DFT results

clean (0001) facet of Ru, reaction MoCl5 → MoCl4* + Cl* at a full inhibitor layer of acetylacetone (enol) (bound by Hacac → C5H7O2* + ½ H2; 2.5 per nm²), 1.57 nm² cell, gas at 10 Pa | transition-state theory on r²SCAN+rVV10 (remark: not checked against measurements; from a constrained structure, not a true saddle; the inhibitors move aside, over an unknown barrier; the rate leaves out the wait in a deeper state, so may be far too fast; the top may be a constrained point on the way into the layer; with estimated vibrations) | log10 of the rate constant of the reverse reaction in s⁻¹ at 400 °C: -4.9 | log10 of the reactive uptake coefficient at 400 °C: 0.0